Simulation summary

Calculations on t-HfO$_2$ (space group P42/nmc) with 6.25% Si placed in adjacent cation planes in turn, the planes perpendicular to b of the polar phase (no applied stress or strain, modeled with a Hf$_{30}$Si$_2$O$_{64}$ cell) with r2SCAN+rVV10 yield an effective coordination number (ECN) of Si of 4.0, a mean bond length around Si of 1.666 Å, an effective coordination number (ECN) of Hf of 6.6, a mean bond length around Hf of 2.134 Å, an effective coordination number (ECN) of O of 3.0 and a mean bond length around O of 2.070 Å.
With r2SCAN+rVV10, we obtain for polar orthorhombic (Pca21) Hf$_{0.5}$Zr$_{0.5}$O$_2$ with Si on 6.25% of the cation sites ((111) film, 0% epitaxial strain, one Hf$_{15}$Zr$_{15}$Si$_2$O$_{64}$ SQS supercell) an effective coordination number (ECN) of Si of 4.9, a mean bond length around Si of 1.737 Å, an effective coordination number (ECN) of Hf of 6.4, a mean bond length around Hf of 2.116 Å, an effective coordination number (ECN) of Zr of 6.5 and a mean bond length around Zr of 2.132 Å.